TaN [No. 187], cleavage along the (0001) plane, WC structure, interlayer spacing of 1.44 Å at the cleavage plane before separation, one face Ta-terminated and the other N-terminated; DFT-r2SCAN; broken-bond density: 40.2 per nm²; elastic stiffness C′_33 (x′_3 along the plane normal): 864 GPa
WSi2 [No. 139], cleavage along the (112) plane, C11b-type, Si/Si cleavage, interplanar distance 0.67 Å at the cut; DFT-r2SCAN; broken-bond density: 48.8 per nm²; elastic stiffness C′_33 (x′_3 along the plane normal): 524 GPa
HfO2 [No. 14], cleavage along the (100) plane, isostructural with baddeleyite, a < b < c, beta = 100 deg, cleavage plane between adjacent O layers 0.72 Å apart in the bulk; DFT-r2SCAN; broken-bond density: 14.6 per nm²; elastic stiffness C′_33 (x′_3 along the plane normal): 380 GPa
Ru [No. 225], cleavage along the (110) plane, split where the atomic layer spacing is 1.34 Å; DFT-r2SCAN; broken-bond density: 59.2 per nm²; elastic stiffness C′_33 (x′_3 along the plane normal): 630 GPa
MoP [No. 187], cleavage along the (0001) plane, WC structure, interlayer spacing of 1.59 Å at the cleavage plane before separation, one face P-terminated and the other Mo-terminated; DFT-r2SCAN; broken-bond density: 33.1 per nm²; elastic stiffness C′_33 (x′_3 along the plane normal): 511 GPa
NbAl3 [No. 139], cleavage along the (100) plane, D022 structure, cut between atomic planes 1.92 Å apart, with Nb and Al outermost on both sides; DFT-r2SCAN; broken-bond density: 48.7 per nm²; elastic stiffness C′_33 (x′_3 along the plane normal): 266 GPa
Si [No. 227], cleavage along the (111) plane, split where the atomic layer spacing is 2.36 Å; DFT-r2SCAN; broken-bond density: 7.8 per nm²; elastic stiffness C′_33 (x′_3 along the plane normal): 208 GPa
TiC [No. 225], cleavage along the (311) plane, complementary C- and Ti-terminated surfaces, initial interplanar distance 0.65 Å at the cleavage plane; DFT-r2SCAN; broken-bond density: 32.2 per nm²; elastic stiffness C′_33 (x′_3 along the plane normal): 523 GPa
NiSi [Pnma], cleavage on the (010) plane, MnP-type structure, axes b < a < c, cut between atomic planes 1.67 Å apart, with Ni and Si outermost on both sides; DFT-r2SCAN; broken-bond density: 42.2 per nm²; elastic stiffness C′_33 (x′_3 along the plane normal): 242 GPa
BN [No. 216], cleavage along the (110) plane, both surfaces B–N terminated, initial interplanar distance 1.28 Å at the cleavage plane; DFT-r2SCAN; broken-bond density: 21.7 per nm²; elastic stiffness C′_33 (x′_3 along the plane normal): 961 GPa
Si3N4 [No. 176], cleavage along the (11-20) plane, β-Si3N4 prototype, two N-terminated fracture surfaces made by partitioning the atoms of a single plane between them; DFT-r2SCAN (remark: this cut was chosen for its relaxed work, and a flat one may break fewer bonds); broken-bond density: 10.5 per nm²
La2O3 [P-3m1], cleavage on the (0001) plane, A-type structure, cut between atomic planes 1.79 Å apart, with O outermost on both sides; DFT-r2SCAN; broken-bond density: 14.9 per nm²; elastic stiffness C′_33 (x′_3 along the plane normal): 134 GPa
RuSi [No. 221], cleavage along the (100) plane, complementary Ru- and Si-terminated surfaces, initial interplanar distance 1.46 Å at the cleavage plane; DFT-r2SCAN; broken-bond density: 70.7 per nm²; elastic stiffness C′_33 (x′_3 along the plane normal): 543 GPa
Cu [Fm-3m], cleavage on the (310) plane, cut between atomic planes 0.56 Å apart; DFT-r2SCAN; broken-bond density: 69.3 per nm²; elastic stiffness C′_33 (x′_3 along the plane normal): 224 GPa
Pt2Si [No. 139], cleavage along the (101) plane, cut between atomic planes 1.64 Å apart, with Pt outermost on both sides; DFT-r2SCAN; broken-bond density: 35.5 per nm²; elastic stiffness C′_33 (x′_3 along the plane normal): 305 GPa
RuAl [Pm-3m], cleavage on the (111) plane, cut between atomic planes 0.86 Å apart, with Ru outermost on one side and Al on the other; DFT-r2SCAN; broken-bond density: 78.0 per nm²; elastic stiffness C′_33 (x′_3 along the plane normal): 400 GPa
TaAl3 [No. 139], cleavage along the (110) plane, D022 structure, cut between atomic planes 1.36 Å apart, with Al outermost on one side and Ta and Al on the other; DFT-r2SCAN; broken-bond density: 52.1 per nm²; elastic stiffness C′_33 (x′_3 along the plane normal): 336 GPa